First-principles data

HfO2 (Pca21), Y on Hf's site next to interstitial H, charge -1, spin 1/2, about C1 symmetry, nucleus: O with 1 H at 1.53 Å, 2 Hf at 2.07 to 2.14 Å and 1 Y at 2.19 Å, 1.53 Å from the atom with the most spin by HSE06 (remark: this charge is never the stable one; the electron may be partly the host's own) => oxygen-17 hyperfine interaction tensor eigenvalue closest to zero -83.5 MHz, ¹⁷O HFC principal value A_ii (second largest in magnitude) -83.9 MHz, ¹⁷O HFC principal value A_ii (greatest in magnitude) -216 MHz, core spin-polarisation contribution to A_iso(¹⁷O) 36.6 MHz